Calculated properties

* LiCoS$_2$O$_8$ (C2/m, no. 12): PBE+U magnetic moment per atom 0.0 μB/atom
* Na$_3$P (sodium phosphide) (Fm$\bar{3}$m, no. 225): hybrid DFT (HSE06) computed band gap 1.4 eV
* AgSrH$_3$ (Pm$\bar{3}$m, no. 221): DFT (r2SCAN) computed band gap 0.0 eV
* Pb$_2$BaRaO$_6$ (Imm2, no. 44): DFT (r2SCAN) computed E$_g$^dir 0.17 eV
* ordered Ba$_{0.5}$Sr$_{0.5}$S$_2$ (P4/nbm, no. 125): DFT (r2SCAN) shear modulus 26.1 GPa, Young's modulus 66 GPa
* Cs₂RbGdI₆ (P31c, no. 159): DFT (PBE) formation enthalpy -1.5 eV atom⁻¹
* Y$_3$O$_4$Br (Cmcm, no. 63): r²SCAN+rVV10 formation enthalpy -3.7 eV atom⁻¹
* KCa2Ta3O10 (Amm2): DFT (r2SCAN) D$_{calc}$ 5.97 g/cm^3, energy relative to the most stable decomposition products 54 meV atom⁻¹, cohesion energy 6.72 eV atom⁻¹
* Mn$_2$Ba$_2$GeAs$_3$ (Pm, no. 6): DFT (r2SCAN) volume 25 Å³/atom
* Ta$_3$LuSr$_2$O$_{11}$ (P2$_1$/m, no. 11): hybrid DFT (HSE06) computed E$_g$^dir 5.58 eV, computed band gap with SOC 5.49 eV, D$_{calc}$ 8.25 g/cm^3, energy relative to the most stable decomposition products 31 meV atom⁻¹
* LiNaSi$_3$O$_7$ (Cc, no. 9): DFT (r2SCAN) D$_{calc}$ 2.50 g/cm^3, energy relative to the most stable decomposition products 16 meV atom⁻¹, cohesion energy 5.87 eV atom⁻¹
* GaInMgTe$_4$ (I$\bar{4}$, no. 82), gap: HSE06, wavelength: 589, thickness: 500: PBE with spin-orbit coupling, by independent particles and with the shift to HSE06's gap, where absorption reaches 1 per μm threshold energy hν for an absorption coefficient of 1 per μm including the spin-orbit interaction 2.05 eV